Simulation summary

Compound & Space group & Method & Result \\
\hline
Y$_3$P & #62 & DFT-r2SCAN & atomic volume 27 A^3/atom \\
BaTaVO$_6$ & #7 & DD-r2SCANH with spin-orbit coupling & theoretical band-gap energy 4.4 eV \\
PbFCl-type barium hydride bromide & - & DFT-HSE06 & theoretical minimum direct energy gap 4.10 eV \\
Cs$_2$NiSb$_2$ & #63 & r2SCAN+rVV10 & atomic volume 36 A^3/atom \\